Computed values

HSE predicts that S_O-Va_Ga in β-Ga2O3 (No. 12) (remark: S_O–v_Ga can rearrange into a lower defect) has a metastable transition level above valence band (-2/-3) of 2.96 eV and a metastable transition level below conduction band (-2/-3) of 1.22 eV.
PBE0 predicts that the Ta_Hf defect in HfZrO4 (No. 7) (chemically ordered alloy) (remark: some electrons of Ta_Hf(-3) may be the host's own) has a metastable transition level above valence band (-2/-3) of 5.45 eV.